First-principles data

With rVV10, we obtain for Pb$_{2}$CdAs$_{2}$ (R$\bar{3}$m) a DOS within ~0.2 eV of E$_{F}$ of 0.309 states/eV per atom.